First-principles data

3C-silicon carbide, P$_{\mathrm{C}}$ defect, charge +1, no free-carrier scattering / r2SCAN + T-matrix and Boltzmann transport (remark: this method missed its lab check on dopants that give free carriers; the defect's scattering is probably a little low; may not be converged in the phonon mesh) / phonon thermal conductivity at 300 K and a defect density of 1 × 10¹⁷ cm⁻³ 504 W/(m·K) / lattice thermal conductivity at 300 K for a defect concentration of 1 × 10¹⁸ cm⁻³ 498 W/(m·K) / lattice thermal conductivity at 300 K for a defect concentration of 1 × 10¹⁹ cm⁻³ 455 W/(m·K) / lattice thermal conductivity (LTC) with 1 × 10^20 defects/cm^3 at T = 300 K 328 W/(m·K) / κ$_{ph}$ (T = 300 K, n$_{def}$ = 1 × 10²¹ cm⁻³) 182 W/(m·K)